monoclinic Li2Hg2TeO6 (C2/m, No. 12) / r2SCAN meta-GGA / mean electron effective mass: 0.66 m_e
hexagonal Co3MnO8 (P63mc, No. 186) / r2SCAN+U / mean electron effective mass: 12.00 m_e
orthorhombic PbAl2S4 (Cccm, No. 66) / r2SCAN meta-GGA / mean electron effective mass: 0.72 m_e
Sn2TeS (Pmc21) / r2SCAN+rVV10 / mean electron effective mass: 0.26 m_e
Bi2SeSI2 (Pm) / r2SCAN+rVV10 / mean electron effective mass: 0.31 m_e
rhombohedral PbMn3Br8 (R-3m, No. 166) / r2SCAN+U+rVV10 / mean electron effective mass: 2.70 m_e
stannite-type Cu2CdSnSe4 / HSE06+SOC / mean electron effective mass: 0.09 m_e
rhombohedral NaSmTe2 (R-3m, No. 166) / r2SCAN+rVV10 / mean electron effective mass: 0.44 m_e
epsilon-InSe (P-6m2) / r2SCAN+rVV10 / mean electron effective mass: 0.12 m_e; vs observed: InSe (phase not stated): electron mass 0.143 m_e
orthorhombic FrTl3Br4 (Cmmm, No. 65) / r2SCAN+rVV10 / mean electron effective mass: 0.43 m_e
monoclinic C12H12N4S2 (P21/c, No. 14) / r2SCAN+rVV10 / mean electron effective mass: 2.60 m_e
orthorhombic YOS (Cmce, No. 64) / r2SCAN meta-GGA / mean electron effective mass: 0.57 m_e
orthorhombic KSbF4 (Pmmn, No. 59) / r2SCAN meta-GGA / mean electron effective mass: 4.00 m_e
KMgRhF6 (Imma) / r2SCAN meta-GGA / mean electron effective mass: 3.30 m_e
huntite (CaMg3(CO3)4) / r2SCAN meta-GGA / mean electron effective mass: 1.70 m_e
monoclinic K2HgReCl8 (P2/m, No. 10) / r2SCAN+rVV10 / mean electron effective mass: 2.80 m_e
monoclinic BaAs2S4 (P21/c, No. 14) / r2SCAN+rVV10 / mean electron effective mass: 1.30 m_e
orthorhombic ZrO2 (Pnma, No. 62) / r2SCAN meta-GGA / mean electron effective mass: 3.30 m_e
tetragonal Li5SbS (P4/mmm, No. 123) / r2SCAN meta-GGA / mean electron effective mass: 0.46 m_e
monoclinic P4O7 (P21/c, No. 14) / r2SCAN+rVV10 / mean electron effective mass: 1.90 m_e
orthorhombic Ti2GeO6 (Ibam, No. 72) / r2SCAN meta-GGA / mean electron effective mass: 2.70 m_e
CsBe4(BO3)3 (Pnma) / r2SCAN meta-GGA / mean electron effective mass: 0.61 m_e
Sc2W3O12 (Pbcn) / r2SCAN meta-GGA / mean electron effective mass: 1.50 m_e
orthorhombic LiTmSiO4 (Pnma, No. 62) / r2SCAN meta-GGA / mean electron effective mass: 0.54 m_e
triclinic TlAg2VCl6 (P1, No. 1) / r2SCAN+U+rVV10 / mean electron effective mass: 3.80 m_e
triclinic C14H8Mn2MoN12 (P-1, No. 2) / r2SCAN+rVV10 / mean electron effective mass: 3.30 m_e
Mo2P4O15 (P21/c) / r2SCAN+U / mean electron effective mass: 49.00 m_e
AlNS2Cl4 (Pnma) / r2SCAN+rVV10 / mean electron effective mass: 8.00 m_e
orthorhombic Rb(H2SeO3)(HSeO3) (P212121, No. 19) / r2SCAN meta-GGA / mean electron effective mass: 8.80 m_e
orthorhombic Pb6CdTeO10 (C2221, No. 20) / r2SCAN meta-GGA / mean electron effective mass: 0.42 m_e
monoclinic GdBiO4 (C2/c, No. 15) / r2SCAN meta-GGA / mean electron effective mass: 0.38 m_e
triclinic C16H17NO4S2 (P-1, No. 2) / r2SCAN+rVV10 / mean electron effective mass: 2.30 m_e